Within DFT (r2SCAN), the (102) twin plane in monoclinic HfO$_{2}$ is found to have a smallest Hf-Hf interatomic spacing of 3.15 Å, a shortest Hf–O separation of 2.02 Å and a smallest O-O interatomic spacing of 2.52 Å.

Within DFT (r2SCAN), the Σ19 (32-50)[0001] symmetric tilt grain boundary in hcp Hf (remark: may depend on the cell's size) is found to have a smallest distance between two Hf atoms of 2.84 Å.

the Σ27 (115)[1-10] symmetric tilt grain boundary in rock-salt HfN was studied in DFT (r2SCAN), where its smallest distance between two Hf atoms equals 3.07 Å, its d$_{min}$(Hf-N) equals 2.08 Å and its smallest distance between two N atoms equals 2.65 Å.